Simulation summary

[DFT-PBE] TaGe2Sb [#160], (11-20) face, slab thickness = 5.5 Å (remark: doubtful: it includes the strain energy of another functional's geometry): γ_surf = 0.61 J/m²
[DFT-r2SCAN] Ca3Au [Pnma], (010) surface, 9.7 Å film (remark: doubtful: it includes the strain energy of another functional's geometry): γ_surf = 0.52 J/m²
[r2SCAN+SOC] hcp Re [P63/mmc], (11-20) surface, 8.3 Å film (remark: doubtful: it includes the strain energy of another functional's geometry): γ_surf = 3.29 J/m²
[DFT-r2SCAN] h-RuZrP, (10-10) face, slab thickness = 16.7 Å (remark: doubtful: it includes the strain energy of another functional's geometry): γ_surf = 2.38 J/m²
[revPBE] B1 BiY, (001) face, slab thickness = 6.3 Å (remark: doubtful: it includes the strain energy of another functional's geometry): γ_surf = 0.38 J/m²
[DFT-PBEsol] CuNiO4 [#74], (110) face, slab thickness = 4.0 Å: γ_surf = 0.82 J/m²
[DFT-r2SCAN] NiCoSi4 [#166], (11-20) face, slab thickness = 7.5 Å (remark: doubtful: it includes the strain energy of another functional's geometry): γ_surf = 1.72 J/m²
[BKS (force field)] SiO2 [I-4], (110) surface, 12.3 Å film (remark: doubtful): γ_surf = 2.47 J/m² [measured: SiO2 (phase not stated): mean surface energy = 0.3 J/m²]
[DFT (LDA)] tetragonal InTlSe2 [#140], (101) face, slab thickness = 10.4 Å (remark: doubtful: it includes the strain energy of another functional's geometry): γ_surf = 0.61 J/m²
[MACE-MPA-0 (machine-learned potential)] rock-salt MgO, (001) face, slab thickness = 17.0 Å: γ_surf = 0.70 J/m² [measured: surface energy = 1.2 J/m² ((001) face, extrapolated to 0 K)]
[MACE-MPA-0 (machine-learned potential)] CaLi2SiO4 [#121], (100) face, slab thickness = 7.5 Å: γ_surf = 1.08 J/m²
[DFT-PBE] MnCo [#166], (10-10) face, slab thickness = 5.6 Å (remark: doubtful: it includes the strain energy of another functional's geometry): γ_surf = 3.24 J/m²
[DFT-PBE] ordered Mg0.2Zn0.8S [#160], (11-20) face, slab thickness = 7.8 Å: γ_surf = 0.41 J/m²
[DFT-PBEsol] Rh2EuAs2 [#139], (100) face, slab thickness = 4.0 Å: γ_surf = 1.21 J/m²
[DFT-PBE] AlZr2N MAX phase, (10-10) face, slab thickness = 14.1 Å: γ_surf = 2.18 J/m²
[DFT-PBEsol] Cs2GeCS [P-6m2], (11-20) surface, 3.6 Å film (remark: doubtful: the cells may differ in a second way, such as a distortion that only some of them made, so their differences needn't come from the stated change): γ_surf = 0.08 J/m²
[DFT-PBEsol] B1 RbH, (110) face, slab thickness = 8.4 Å: γ_surf = 0.27 J/m²
[DFT-PBEsol] AlNbN2 [#164], (11-20) face, slab thickness = 7.2 Å (remark: doubtful: it includes the strain energy of another functional's geometry): γ_surf = 2.90 J/m²
[DFT-PBEsol] ordered In0.25Al0.75N [#156], (11-20) face, slab thickness = 8.0 Å: γ_surf = 1.80 J/m²
[DFT-PBE] MoTiN2 [#164], (10-10) face, slab thickness = 4.9 Å (remark: doubtful: it includes the strain energy of another functional's geometry): γ_surf = 1.86 J/m²
[PET-OMat-S (machine-learned potential)] PtNiCuZn [Pmm2], (110) surface, 6.5 Å film: γ_surf = 1.36 J/m²
[SevenNet-l3i5 (machine-learned potential)] MoPt2-type Pt2V [#71], (010) face, slab thickness = 9.4 Å: γ_surf = 2.02 J/m²
[SevenNet-l3i5 (machine-learned potential)] TiZrN [#65], (010) face, slab thickness = 3.8 Å: γ_surf = 1.75 J/m²
[WC] TiSi [#65], (010) face, slab thickness = 12.3 Å (remark: doubtful: it includes the strain energy of another functional's geometry): γ_surf = 1.36 J/m²